First-principles data

At the r²SCAN+rVV10 level, CsCuTeS7 (P21) shows an absolute ratio of negative- to positive-Grüneisen mode contributions to thermal expansion at 300 K, calculated with r²SCAN of 1 %.